monoclinic Bi₂La₆Sb₃Se in C2/m was studied in r2SCAN+rVV10, where its 5d-projected local density of states at the Fermi level per eV per lanthanum atom equals 0.34, its 4f-projected local density of states at the Fermi level per eV per lanthanum atom equals 0.047, its 6s-projected local density of states at the Fermi level per eV per bismuth atom equals 0.001, its 6p-projected local density of states at the Fermi level per eV per bismuth atom equals 0.070, its 5s-projected local density of states at the Fermi level per eV per antimony atom equals 0.001 and its 5p-projected local density of states at the Fermi level per eV per antimony atom equals 0.058.

tetragonal GaSb₂O₆ in P4₂/mnm was studied in r²SCAN, where its 4s-projected local density of states at the Fermi level per eV per gallium atom equals 0.022, its 4p-projected local density of states at the Fermi level per eV per gallium atom equals 0.032, its 5s-projected local density of states at the Fermi level per eV per antimony atom equals 0.31, its 5p-projected local density of states at the Fermi level per eV per antimony atom equals 0.025 and its 2p-projected local density of states at the Fermi level per eV per oxygen atom equals 0.11.

Ba3Pt8Ga in R3m was studied in r²SCAN, where its 5d-projected local density of states at the Fermi level per eV per barium atom equals 0.11, its 5d-projected local density of states at the Fermi level per eV per platinum atom equals 0.34, its 4s-projected local density of states at the Fermi level per eV per gallium atom equals 0.009 and its 4p-projected local density of states at the Fermi level per eV per gallium atom equals 0.23.

Within r²SCAN, tetragonal RhCo₃La₂As₄ in P-4m2 is found to have a 5d-projected local density of states at the Fermi level per eV per lanthanum atom of 0.42, a 4f-projected local density of states at the Fermi level per eV per lanthanum atom of 0.077, a 3d-projected local density of states at the Fermi level per eV per cobalt atom of 0.61, a 4d-projected local density of states at the Fermi level per eV per rhodium atom of 0.43, a 4s-projected local density of states at the Fermi level per eV per arsenic atom of 0.018 and a 4p-projected local density of states at the Fermi level per eV per arsenic atom of 0.21.

Within r2SCAN+rVV10, orthorhombic TlCdSb in Pnma is found to have a 4d-projected local density of states at the Fermi level per eV per cadmium atom of 0.001, a 6s-projected local density of states at the Fermi level per eV per thallium atom of 0.005, a 6p-projected local density of states at the Fermi level per eV per thallium atom of 0.006, a 5s-projected local density of states at the Fermi level per eV per antimony atom of 0.001 and a 5p-projected local density of states at the Fermi level per eV per antimony atom of 0.027.

orthorhombic YLa₃Sb₂ in Ibam was studied in r2SCAN+rVV10, where its 5d-projected local density of states at the Fermi level per eV per lanthanum atom equals 0.75, its 4f-projected local density of states at the Fermi level per eV per lanthanum atom equals 0.058, its 4d-projected local density of states at the Fermi level per eV per yttrium atom equals 0.58, its 5s-projected local density of states at the Fermi level per eV per antimony atom equals 0.007 and its 5p-projected local density of states at the Fermi level per eV per antimony atom equals 0.085.

monoclinic Pt₅NbTi₆ in P2/m was studied in r²SCAN, where its 3d-projected local density of states at the Fermi level per eV per titanium atom equals 0.77, its 4d-projected local density of states at the Fermi level per eV per niobium atom equals 0.70 and its 5d-projected local density of states at the Fermi level per eV per platinum atom equals 0.25.

trigonal Nb₂AuAgS₄ in P-3m1 was studied in r²SCAN, where its 4d-projected local density of states at the Fermi level per eV per silver atom equals 0.004, its 5d-projected local density of states at the Fermi level per eV per gold atom equals 0.006, its 4d-projected local density of states at the Fermi level per eV per niobium atom equals 0.19 and its 3p-projected local density of states at the Fermi level per eV per sulfur atom equals 0.017.

Within r²SCAN, orthorhombic Au₂Ag₂Sr₇ in Imm2 is found to have a 4d-projected local density of states at the Fermi level per eV per strontium atom of 0.64, a 4d-projected local density of states at the Fermi level per eV per silver atom of 0.021 and a 5d-projected local density of states at the Fermi level per eV per gold atom of 0.033.

cubic TlCdEu₂ in Fm-3m was studied in r²SCAN, where its 5d-projected local density of states at the Fermi level per eV per europium atom equals 0.48, its 4f-projected local density of states at the Fermi level per eV per europium atom equals 0.37, its 4d-projected local density of states at the Fermi level per eV per cadmium atom equals 0.009, its 6s-projected local density of states at the Fermi level per eV per thallium atom equals 0.032 and its 6p-projected local density of states at the Fermi level per eV per thallium atom equals 0.92.

Within r²SCAN, Co2SnP in Pmmn is found to have a 3d-projected local density of states at the Fermi level per eV per cobalt atom of 0.60, a 5s-projected local density of states at the Fermi level per eV per tin atom of 0.047, a 5p-projected local density of states at the Fermi level per eV per tin atom of 0.16 and a 3p-projected local density of states at the Fermi level per eV per phosphorus atom of 0.20.

Within r²SCAN, triclinic Mn₃Zr in P1 is found to have a 4d-projected local density of states at the Fermi level per eV per zirconium atom of 0.87 and a 3d-projected local density of states at the Fermi level per eV per manganese atom of 0.59.

Within r²SCAN, tetragonal Pt₃Pd₁₂Mg in P4/mmm is found to have a 4d-projected local density of states at the Fermi level per eV per palladium atom of 1.39 and a 5d-projected local density of states at the Fermi level per eV per platinum atom of 1.69.

hexagonal CdPdPr in P-62m was studied in r²SCAN, where its 5d-projected local density of states at the Fermi level per eV per praseodymium atom equals 1.14, its 4d-projected local density of states at the Fermi level per eV per palladium atom equals 0.15 and its 4d-projected local density of states at the Fermi level per eV per cadmium atom equals 0.009.

Within r²SCAN, hexagonal In₆Ni₅La₇Ge₃ in P-6 is found to have a 4p-projected local density of states at the Fermi level per eV per germanium atom of 0.25.

Within r²SCAN, tetragonal RuNiScSi₂ in I-4m2 is found to have a 3d-projected local density of states at the Fermi level per eV per scandium atom of 0.80, a 3d-projected local density of states at the Fermi level per eV per nickel atom of 0.33, a 4d-projected local density of states at the Fermi level per eV per ruthenium atom of 0.56 and a 3p-projected local density of states at the Fermi level per eV per silicon atom of 0.21.

Within r²SCAN, tetragonal Al₂Pt₉Sb in P4/mmm is found to have a 5d-projected local density of states at the Fermi level per eV per platinum atom of 0.57, a 3p-projected local density of states at the Fermi level per eV per aluminum atom of 0.025, a 5s-projected local density of states at the Fermi level per eV per antimony atom of 0.002 and a 5p-projected local density of states at the Fermi level per eV per antimony atom of 0.082.

Within r²SCAN, monoclinic ZrPu₂Li₃S₆ in C2/m is found to have a 6d-projected local density of states at the Fermi level per eV per plutonium atom of 0.17, a 5f-projected local density of states at the Fermi level per eV per plutonium atom of 1.69, a 4d-projected local density of states at the Fermi level per eV per zirconium atom of 0.73 and a 3p-projected local density of states at the Fermi level per eV per sulfur atom of 0.036.

Within r²SCAN, tetragonal GaIr₄Ca₂Ge₃ in P-4m2 is found to have a 3d-projected local density of states at the Fermi level per eV per calcium atom of 0.26, a 5d-projected local density of states at the Fermi level per eV per iridium atom of 0.38, a 4s-projected local density of states at the Fermi level per eV per gallium atom of 0.067, a 4p-projected local density of states at the Fermi level per eV per gallium atom of 0.33, a 4s-projected local density of states at the Fermi level per eV per germanium atom of 0.060 and a 4p-projected local density of states at the Fermi level per eV per germanium atom of 0.28.

Within r²SCAN, LaScGa2Al2 in P-3m1 is found to have a 5d-projected local density of states at the Fermi level per eV per lanthanum atom of 0.75, a 4f-projected local density of states at the Fermi level per eV per lanthanum atom of 0.13, a 3d-projected local density of states at the Fermi level per eV per scandium atom of 1.00, a 4s-projected local density of states at the Fermi level per eV per gallium atom of 0.039, a 4p-projected local density of states at the Fermi level per eV per gallium atom of 0.24 and a 3p-projected local density of states at the Fermi level per eV per aluminum atom of 0.28.

Within r²SCAN, hexagonal Ti₄ZnN₂S in P-6m2 is found to have a 3d-projected local density of states at the Fermi level per eV per zinc atom of 0.014, a 3d-projected local density of states at the Fermi level per eV per titanium atom of 0.88, a 2p-projected local density of states at the Fermi level per eV per nitrogen atom of 0.035 and a 3p-projected local density of states at the Fermi level per eV per sulfur atom of 0.071.

monoclinic Ti₄CoTe₈ in C2/m was studied in r2SCAN+rVV10, where its 3d-projected local density of states at the Fermi level per eV per cobalt atom equals 0.32, its 3d-projected local density of states at the Fermi level per eV per titanium atom equals 1.07, its 5s-projected local density of states at the Fermi level per eV per tellurium atom equals 0.009 and its 5p-projected local density of states at the Fermi level per eV per tellurium atom equals 0.15.

monoclinic Mo₃Ta₅ in C2/m was studied in r²SCAN, where its 5d-projected local density of states at the Fermi level per eV per tantalum atom equals 0.68 and its 4d-projected local density of states at the Fermi level per eV per molybdenum atom equals 0.55.

Within r²SCAN, hexagonal Ga₃PdTa₂ in P6₃/mmc is found to have a 5d-projected local density of states at the Fermi level per eV per tantalum atom of 0.62, a 4d-projected local density of states at the Fermi level per eV per palladium atom of 0.21, a 4s-projected local density of states at the Fermi level per eV per gallium atom of 0.010 and a 4p-projected local density of states at the Fermi level per eV per gallium atom of 0.11.

orthorhombic PtMg₂Ca in Pnma was studied in r²SCAN, where its 3d-projected local density of states at the Fermi level per eV per calcium atom equals 0.52 and its 5d-projected local density of states at the Fermi level per eV per platinum atom equals 0.15.

tetragonal Pd₆SrAs₂ in P4/mmm was studied in r²SCAN, where its 4d-projected local density of states at the Fermi level per eV per strontium atom equals 0.36, its 4d-projected local density of states at the Fermi level per eV per palladium atom equals 0.54, its 4s-projected local density of states at the Fermi level per eV per arsenic atom equals 0.065 and its 4p-projected local density of states at the Fermi level per eV per arsenic atom equals 0.57.

tetragonal Rh₄RuTa₅ in P4/mmm was studied in r²SCAN, where its 5d-projected local density of states at the Fermi level per eV per tantalum atom equals 0.97, its 4d-projected local density of states at the Fermi level per eV per ruthenium atom equals 0.78 and its 4d-projected local density of states at the Fermi level per eV per rhodium atom equals 0.41.

tetragonal ScNdGe in I4/mmm was studied in r²SCAN, where its 5d-projected local density of states at the Fermi level per eV per neodymium atom equals 0.47, its 3d-projected local density of states at the Fermi level per eV per scandium atom equals 0.79, its 4s-projected local density of states at the Fermi level per eV per germanium atom equals 0.005 and its 4p-projected local density of states at the Fermi level per eV per germanium atom equals 0.099.

Within r²SCAN, monoclinic Pt₈NiFe₂ in C2/m is found to have a 3d-projected local density of states at the Fermi level per eV per iron atom of 0.57, a 3d-projected local density of states at the Fermi level per eV per nickel atom of 0.82 and a 5d-projected local density of states at the Fermi level per eV per platinum atom of 0.63.

orthorhombic Mo₁₀U₅B₂₄ in Pmmn was studied in r²SCAN, where its 6d-projected local density of states at the Fermi level per eV per uranium atom equals 0.15, its 5f-projected local density of states at the Fermi level per eV per uranium atom equals 1.51, its 4d-projected local density of states at the Fermi level per eV per molybdenum atom equals 0.44 and its 2p-projected local density of states at the Fermi level per eV per boron atom equals 0.064.

Within r²SCAN, orthorhombic Rh₅LaP₂ in Immm is found to have a 5d-projected local density of states at the Fermi level per eV per lanthanum atom of 0.57, a 4f-projected local density of states at the Fermi level per eV per lanthanum atom of 0.047, a 4d-projected local density of states at the Fermi level per eV per rhodium atom of 0.60 and a 3p-projected local density of states at the Fermi level per eV per phosphorus atom of 0.22.

orthorhombic Pb₂PdLi₂ in Fddd was studied in r²SCAN, where its 4d-projected local density of states at the Fermi level per eV per palladium atom equals 0.25, its 6s-projected local density of states at the Fermi level per eV per lead atom equals 0.051 and its 6p-projected local density of states at the Fermi level per eV per lead atom equals 0.64.